DFT results

crystal, space group, system, theory, remark, result
CuLiSb6Zr4, No. 121, -, SCAN, -, density of electronic states g(E) within roughly 0.4 eV on either side of the Fermi level 0.517 states/eV per atom
Nb2AsP, Imm2, "(100) surface, 10.0 Å film", PET-OMAD-S (machine-learned potential), -, surface energy 2.49 J/m2
ordered Ga0.8Al0.2P, No. 44, "(100)-oriented surface, 5.8 Å film", DFT-PBE, -, ionization potential 5.48 eV
HfPdAl, F-43m, -, PW91, doubtful, density of electronic states g(E) within roughly 0.4 eV on either side of the Fermi level 1.117 states/eV per atom